formula  symmetry  system  theory  energy of the first inflection in the oxygen K-edge XANES in the full core-hole (FCH) approximation [eV]  energy of the first absorption maximum at the oxygen K edge in the full-core-hole (FCH) approximation [eV]  absorption cross-section at the first O K-edge peak with a full core hole [Mb]  energy of the strongest O K-edge peak (full core hole) [eV]
KSeO2F  P21/m, monoclinic  element: O, hole: whole  r2SCAN, with a whole hole  531.2  532.7  1.738  532.7
AlCo3O6  R3, rhombohedral  element: O, hole: whole  r2SCAN, with a whole hole  530.6  531.04  1.300  531.0
Mn4CaO8  P21/c, monoclinic  element: O, hole: whole  r2SCAN, with a whole hole  529.6  530.4  0.905  542.6
HfBa2O4  I4/mmm, tetragonal  element: O, hole: whole  r2SCAN, with a whole hole  531.5  532.7  0.891  532.7
K4Ti2(O2)2F8·H2O  C2/c, monoclinic  element: O, hole: whole  r2SCAN, with a whole hole  532.0  532.4  4.133  532.4